Calculated properties

Crystal & Symmetry & Case & measured & Theory & Remark & Result \\
\hline
CsGaO$_2$ & I-42d & - & - & at 0 K, r2SCAN & - & largest clamped Pockels coefficient r 3.33 pm/V; clamped n³r in the best direction 20.2 pm/V; largest clamped n³r over the permittivity along the field 1.83 pm/V \\
Na$_2$Li$_4$S$_3$ & I4/mmm & - & - & r2SCAN+rVV10 & - & formation energy -1.44 eV/atom \\
BaPd$_2$P$_2$ & I4/mmm & wavelength: 633, thickness: 10 & - & r2SCAN, for the best-conducting or the mean polarisation & above a zero of ε1 at 1.81 eV that is too damped to count & energy of the lowest plasmon for the best-conducting or the mean polarisation 12.32 eV \\
Li3N-type Na$_3$N & - & - & - & r²SCAN & - & formation energy 0.21 eV/atom \\
antifluorite Be$_2$B & - & - & - & isotropic Eliashberg theory in PBEsol & - & superconducting temperature by isotropic Eliashberg theory 6.3 K \\
TlSmSe$_2$ & R-3m & temperature: 300, carriers: holes, doping: 19 & - & phonons at Γ and the response to a field (PBEsol) & - & static permittivity, as AMSET was given it 23.1; polar phonon's effective energy 19 meV \\
YSBr & Pmmn & - & - & HSE & - & calculated band gap 3.85 eV \\
K$_2$MgF$_4$ & Fd-3m & - & K2MgF4 (I4/mmm): density = 2.88 g/cm³ (pycnometry) & r²SCAN & - & density 2.47 g/cm³; cohesive energy 4.23 eV/atom \\
MnFeAs & P-62m & - & - & r2SCAN, from the Fermi surface & - & mean plasma frequency 2.14 eV \\
Ta8Ni8GeSi7 & Pm & - & - & r²SCAN & - & mean linear thermal expansion at 300 K in the full quasi-harmonic approximation by r2SCAN 7.6 10⁻⁶/K; share of the positive part of the expansion at 300 K that modes with a negative Grüneisen parameter cancel, by r2SCAN 0.0 %; mismatch between 8 × 10⁻⁶/K and the mean linear thermal expansion from 300 to 1000 K by r2SCAN 0.0 10⁻⁶/K \\
IrCd$_4$ & Im-3m & - & - & r²SCAN & - & formation energy -0.04 eV/atom \\
Sc2PtAu & P4/mmm & - & - & r²SCAN & - & formation energy -1.08 eV/atom \\
TlLuTe$_2$ & R-3m & - & - & r2SCAN, of the electrons alone & - & birefringence 0.117; refractive index 2.998 \\
Li$_2$Au & Fm-3m & - & - & r2SCAN, from the optical spectrum & - & plasma energy of the free electrons 5.27 eV \\
La$_2$CCl$_2$ & P-3m1 & - & - & r2SCAN+D4 & - & magnetic moment 0.00 μB/atom \\
PbY$_4$Ge$_3$O$_{14}$ & R-3m & - & - & r²SCAN & - & magnetic moment 0.00 μB/atom \\